Simulation summary

| Formula | Case | Method | Remark | Result |
|---|---|---|---|---|
| amorphous SiO2 with 4.1 OH per nm² | MoCl5 adsorbed on a full inhibitor layer of butanoic acid (bound by nPrCOOH + OH* → C4H7O2* + H2O; 3.4 per nm²), less one molecule per cell,, 1.45 nm² cell | transition-state theory on r²SCAN+rVV10 | not checked against measurements; one patch of a glass that a learned potential made; the slab has a lower form; with estimated vibrations | Arrhenius activation energy of molecular desorption (400 °C) 1.13 eV; log10 of the prefactor of molecular desorption in s⁻¹ (400 °C) 17.8; log10 of the rate constant of molecular desorption in s⁻¹ (250 °C) 6.9; log10 of the rate constant of molecular desorption in s⁻¹ (400 °C) 9.3; log10 of the rate constant of molecular desorption in s⁻¹ (550 °C) 10.8 |
| bare (110) face of tungsten | HfCl4 adsorbed on a full inhibitor layer of 3-hexyne (bound by hexyne → C6H9* + ½ H2; 3.4 per nm²), lateral cell area: 1.48 nm² | transition-state theory on r²SCAN+rVV10 | not checked against measurements; with estimated vibrations | Arrhenius activation energy of molecular desorption (250 °C) 0.37 eV; log10 of the prefactor of molecular desorption in s⁻¹ (250 °C) 16.5; log10 of the rate constant of molecular desorption in s⁻¹ (150 °C) 12.0; log10 of the rate constant of molecular desorption in s⁻¹ (250 °C) 12.9 |